{"formula": "amorphous Hf₄₁Si₁₁N₄₈ with one added Bi atom", "case": "initially placed in the largest voids and relaxed, averaged over sites", "xc": "r2SCAN meta-GGA", "remark": "a learned potential made the glass", "net Bader charge on Bi in the relaxed resting position [e]": -0.89, "atoms-in-molecules (AIM) volume of Bi at its stable site [Å3]": 31.6, "magnetic moment of Bi at rest [μB]": 0, "nearest-neighbor distance of Bi in the relaxed structure [Å]": 2.72}